Computed values

When RbAuF6 (space group R-3) is calculated with r²SCAN, the one-dimensional rms displacement of Rb atoms at 0 K is 0.055 angstrom, the one-dimensional rms displacement of Au atoms at 0 K is 0.038 angstrom and the one-dimensional rms displacement of F atoms at 0 K is 0.074 angstrom. We ran r2SCAN+rVV10 on potassium chloroplatinite (K2PtCl4) (space group P4/mmm) and found that its one-dimensional rms displacement of K atoms at 0 K is 0.066 angstrom, its one-dimensional rms displacement of Pt atoms at 0 K is 0.039 angstrom and its one-dimensional rms displacement of Cl atoms at 0 K is 0.061 angstrom. When Ba2CrS3 (space group Pnma) is calculated with r2SCAN+rVV10, the one-dimensional rms displacement of Ba atoms at 0 K is 0.040 angstrom, the one-dimensional rms displacement of Cr atoms at 0 K is 0.048 angstrom and the one-dimensional rms displacement of S atoms at 0 K is 0.056 angstrom. We ran r²SCAN on Ti5B6 (space group Cmmm) and found that its one-dimensional rms displacement of Ti atoms at 0 K is 0.036 angstrom and its one-dimensional rms displacement of B atoms at 0 K is 0.053 angstrom.